DFT results

C18H42N4O4 (P-1, no. 2)
functional: r2SCAN+rVV10
average C Bader charge: 0.30 e
average H Bader charge: 0.12 e
average O Bader charge: -1.24 e
average N Bader charge: -1.34 e

CaAu8In3 (R3m, no. 160)
functional: DFT (r2SCAN)
average Ca Bader charge: 1.48 e
average Au Bader charge: -0.38 e
average In Bader charge: 0.53 e

AgInSn2Se6 (C2/c, no. 15)
functional: r2SCAN+rVV10
average Ag Bader charge: 0.36 e
average In Bader charge: 1.16 e
average Sn Bader charge: 1.26 e
average Se Bader charge: -0.67 e

CsCl-type TmMg
functional: DFT (r2SCAN)
average Tm Bader charge: 0.69 e
average Mg Bader charge: -0.69 e

Y2CoIr3P4 (P-4m2)
functional: DFT (r2SCAN)
average Y Bader charge: 1.79 e
average Co Bader charge: 0.15 e
average Ir Bader charge: -0.81 e
average P Bader charge: -0.32 e

hexagonal Gd(OH)3
functional: DFT (r2SCAN)
average Gd Bader charge: 2.25 e
average O Bader charge: -1.29 e
average H Bader charge: 0.55 e

La2In5Sn (Pbam, no. 55)
functional: DFT (r2SCAN)
average La Bader charge: 1.25 e
average In Bader charge: -0.36 e
average Sn Bader charge: -0.69 e

Zr6RhTe2 (P-62m, no. 189)
functional: DFT (r2SCAN)
average Zr Bader charge: 0.98 e
average Rh Bader charge: -2.43 e
average Te Bader charge: -1.72 e